Computed values

amorphous oxide of Ga and Zn in the atomic ratio 5:1, O atom (bonded to 2 Ga and 2 Zn at 1.85 to 2.48 Å), pristine, quenched model 6; HSE06 on r²SCAN geometries (remark: such values missed their lab check; a learned potential made the glass); C_Q(¹⁷O): 4.89 MHz
In-Ga-Zn oxide (amorphous, 2:3:1 metal atomic ratio), O atom (bonded to 1 Ga and 3 Zn; 3.01 Å from the defect) at interstitial H (charge -1; as H on metal; nearest metals In at 1.7 Å, Zn at 2.7 Å, Zn at 2.9 Å, Ga at 3.3 Å and Ga at 3.8 Å); LAK on r²SCAN geometries (remark: such values missed their lab check; a learned potential made the glass; usually not the lowest form at this charge; includes a lasting rearrangement of the glass); C_Q(¹⁷O): 2.91 MHz
amorphous InGaZnO$_4$ (a-InGaZnO$_4$), O atom (bonded to 1 In, 1 Ga and 1 Zn; 2.68 Å from the defect) at interstitial H (charge +1; as a hydroxyl; nearest metals Ga at 2.5 Å, Ga at 2.5 Å, In at 2.8 Å, In at 2.8 Å and Ga at 3.2 Å); HSE06 on r²SCAN geometries (remark: such values missed their lab check; a learned potential made the glass; includes a lasting rearrangement of the glass; the sign means little, as η is near 1); C_Q(¹⁷O): -5.07 MHz
amorphous In-Zn oxide (In:Zn = 5:1), O atom (bonded to 3 In; to 4 In without the defect; 3.64 Å from the defect) at interstitial H (charge +1; as a hydroxyl; nearest metals Zn at 2.3 Å, In at 2.4 Å, In at 2.4 Å, In at 2.6 Å and In at 3.7 Å); LAK on r²SCAN geometries (remark: such values missed their lab check; a learned potential made the glass); C_Q(¹⁷O): 4.92 MHz